Simulation summary

Formula; Symmetry; Method; Result
tetragonal NiCoTi2; P4/mmm, #123; DFT-r2SCAN; "mean Bader basin volume (Ti) 10.0 Å³; mean Bader basin volume (Co) 16.6 Å³; mean Bader basin volume (Ni) 16.8 Å³"
monoclinic BiKP4O12; P2_1/c, #14; DFT-r2SCAN; "mean Bader basin volume (K) 21.2 Å³; mean Bader basin volume (Bi) 16.3 Å³; mean Bader basin volume (P) 2.9 Å³; mean Bader basin volume (O) 16.0 Å³"
tetragonal Al2MgSc; P4/mmm, #123; DFT-r2SCAN; "mean Bader basin volume (Sc) 12.8 Å³; mean Bader basin volume (Mg) 6.5 Å³; mean Bader basin volume (Al) 27.6 Å³"
Sc2Ir5AlSi2; P4/mbm; DFT-r2SCAN; "mean Bader basin volume (Sc) 9.8 Å³; mean Bader basin volume (Ir) 21.9 Å³; mean Bader basin volume (Al) 5.8 Å³; mean Bader basin volume (Si) 7.9 Å³"
tetragonal PtPd; I4_1/amd, #141; DFT-r2SCAN; "mean Bader basin volume (Pd) 14.0 Å³; mean Bader basin volume (Pt) 16.3 Å³"
monoclinic InNiLa; C2/m, #12; DFT-r2SCAN; "mean Bader basin volume (La) 23.8 Å³; mean Bader basin volume (Ni) 18.2 Å³; mean Bader basin volume (In) 26.6 Å³"
La2Ni2SbP; P-6m2; DFT-r2SCAN; "mean Bader basin volume (La) 21.9 Å³; mean Bader basin volume (Ni) 17.2 Å³; mean Bader basin volume (Sb) 28.2 Å³; mean Bader basin volume (P) 23.4 Å³"
rhombohedral Mo3S3Br; R-3, #148; DFT-r2SCAN; "mean Bader basin volume (Mo) 13.3 Å³; mean Bader basin volume (S) 23.3 Å³; mean Bader basin volume (Br) 29.3 Å³"
C15 Ru2Sm; -; DFT-r2SCAN; "mean Bader basin volume (Sm) 16.9 Å³; mean Bader basin volume (Ru) 18.7 Å³"
Mo2Co6P3; Pmmn; DFT-r2SCAN; "mean Bader basin volume (Mo) 13.2 Å³; mean Bader basin volume (Co) 10.1 Å³; mean Bader basin volume (P) 12.9 Å³"
NbFe2B2; I4/mmm; DFT-r2SCAN; "mean Bader basin volume (Nb) 12.0 Å³; mean Bader basin volume (Fe) 9.9 Å³; mean Bader basin volume (B) 9.2 Å³"
Sr3Cu2In4; C2/m; DFT-r2SCAN; "mean Bader basin volume (Sr) 20.5 Å³; mean Bader basin volume (Cu) 25.4 Å³; mean Bader basin volume (In) 33.2 Å³"
orthorhombic ZnNiSnO9P2; Pnma, #62; r2SCAN+U; "mean Bader basin volume (Zn) 11.6 Å³; mean Bader basin volume (Ni) 9.2 Å³; mean Bader basin volume (Sn) 9.9 Å³; mean Bader basin volume (P) 2.8 Å³; mean Bader basin volume (O) 15.1 Å³"
hexagonal CeK2Si3O9; P6_3/m, #176; DFT-r2SCAN; "mean Bader basin volume (K) 21.3 Å³; mean Bader basin volume (Ce) 15.8 Å³; mean Bader basin volume (Si) 2.8 Å³; mean Bader basin volume (O) 17.9 Å³"
alpha-plutonium disilicide; -; DFT-r2SCAN; "mean Bader basin volume (Pu) 20.6 Å³; mean Bader basin volume (Si) 18.1 Å³"
Hf6MnIr5; Immm; DFT-r2SCAN; "mean Bader basin volume (Hf) 12.6 Å³; mean Bader basin volume (Mn) 15.5 Å³; mean Bader basin volume (Ir) 23.1 Å³"
cubic GaY3C; Pm-3m, #221; DFT-r2SCAN; "mean Bader basin volume (Y) 17.3 Å³; mean Bader basin volume (Ga) 43.2 Å³; mean Bader basin volume (C) 19.2 Å³"
monoclinic Zn5Sr3; C2/m, #12; DFT-r2SCAN; "mean Bader basin volume (Sr) 22.4 Å³; mean Bader basin volume (Zn) 29.0 Å³"
rhombohedral GaCu6PtBa2; R-3m, #166; DFT-r2SCAN; "mean Bader basin volume (Ba) 26.9 Å³; mean Bader basin volume (Pt) 27.1 Å³; mean Bader basin volume (Cu) 16.6 Å³; mean Bader basin volume (Ga) 17.8 Å³"
monoclinic K2PtC4N4Cl2; P2_1/c, #14; DFT-r2SCAN; "mean Bader basin volume (K) 21.1 Å³; mean Bader basin volume (Pt) 14.3 Å³; mean Bader basin volume (C) 10.8 Å³; mean Bader basin volume (N) 22.4 Å³; mean Bader basin volume (Cl) 33.6 Å³"
orthorhombic InLa3Se6; Cmc2_1, #36; r2SCAN+rVV10; "mean Bader basin volume (La) 22.3 Å³; mean Bader basin volume (In) 21.5 Å³; mean Bader basin volume (Se) 35.3 Å³"
triclinic C7H11NOS; P-1, #2; r2SCAN+rVV10; "mean Bader basin volume (C) 7.7 Å³; mean Bader basin volume (H) 5.8 Å³; mean Bader basin volume (O) 17.4 Å³; mean Bader basin volume (N) 12.7 Å³; mean Bader basin volume (S) 27.1 Å³"
orthorhombic CuFe2Y6; Immm, #71; DFT-r2SCAN; "mean Bader basin volume (Y) 22.2 Å³; mean Bader basin volume (Fe) 28.1 Å³; mean Bader basin volume (Cu) 36.1 Å³"
monoclinic NpCaBa2S6; P2_1/c, #14; r2SCAN+rVV10; "mean Bader basin volume (Ba) 27.2 Å³; mean Bader basin volume (Ca) 12.9 Å³; mean Bader basin volume (Np) 16.9 Å³; mean Bader basin volume (S) 31.0 Å³"
cubic ZnHf3; Pm-3m, #221; DFT-r2SCAN; "mean Bader basin volume (Hf) 19.4 Å³; mean Bader basin volume (Zn) 20.8 Å³"
hexagonal AlSc2B6; P6/mmm, #191; DFT-r2SCAN; "mean Bader basin volume (Sc) 9.0 Å³; mean Bader basin volume (Al) 4.9 Å³; mean Bader basin volume (B) 10.4 Å³"
monoclinic Zn2Au6Pd; C2/m, #12; DFT-r2SCAN; "mean Bader basin volume (Pd) 15.7 Å³; mean Bader basin volume (Au) 18.5 Å³; mean Bader basin volume (Zn) 12.0 Å³"
AlAsO3; R-3; r2SCAN+rVV10; "mean Bader basin volume (Al) 3.1 Å³; mean Bader basin volume (As) 18.0 Å³; mean Bader basin volume (O) 13.3 Å³"
orthorhombic Ga3Nb12Si; Pmmm, #47; DFT-r2SCAN; "mean Bader basin volume (Nb) 16.8 Å³; mean Bader basin volume (Ga) 17.6 Å³; mean Bader basin volume (Si) 18.5 Å³"
rhombohedral TiSc3Mg2S8; R-3m, #166; DFT-r2SCAN; "mean Bader basin volume (Mg) 6.5 Å³; mean Bader basin volume (Sc) 10.0 Å³; mean Bader basin volume (Ti) 10.0 Å³; mean Bader basin volume (S) 30.5 Å³"
monoclinic KBaSiO4H; P2_1, #4; DFT-r2SCAN; "mean Bader basin volume (K) 19.5 Å³; mean Bader basin volume (Ba) 25.6 Å³; mean Bader basin volume (H) 1.4 Å³; mean Bader basin volume (Si) 3.0 Å³; mean Bader basin volume (O) 18.2 Å³"
Y2MgFeC; P4/mmm; DFT-r2SCAN; "mean Bader basin volume (Y) 18.0 Å³; mean Bader basin volume (Mg) 24.2 Å³; mean Bader basin volume (Fe) 21.8 Å³; mean Bader basin volume (C) 15.4 Å³"